ramsdellite MnO2 in Pnma / r2SCAN / maximal altermagnetic spin-splitting energy: 0.22 eV / mean altermagnetic band splitting: 0.021 eV / energy of the lowest non-altermagnetic order relative to the lowest altermagnetic order: 0.9 meV per magnetic atom
MnICl in Pmn21 / r²SCAN+U+rVV10 / maximal altermagnetic spin-splitting energy: 0.27 eV / mean altermagnetic band splitting: 0.036 eV / energy of the lowest non-altermagnetic order relative to the lowest altermagnetic order: 9.3 meV per magnetic atom
CuFeS2 in Pna21 / r2SCAN / maximal altermagnetic spin-splitting energy: 0.08 eV / mean altermagnetic band splitting: 0.011 eV / energy of the lowest non-altermagnetic order relative to the lowest altermagnetic order: 87.9 meV per magnetic atom
Mn2O(PO4) in C2/c / r²SCAN+U / maximal altermagnetic spin-splitting energy: 0.29 eV / mean altermagnetic band splitting: 0.068 eV / energy of the lowest non-altermagnetic order relative to the lowest altermagnetic order: 0.0 meV per magnetic atom